Computed values

Zn8Ni4Zr [I4/mmm, #139] was studied in r2SCAN, where its resistivity × MFP, worst axis equals 15.8 ×10⁻¹⁶ Ω m². Within r2SCAN, ZrAs2 [P4/nmm] is found to have an optical dielectric constant (real part, 633 nm) of 6.8 and an imaginary part of the dielectric constant at a wavelength of 633 nm of 27.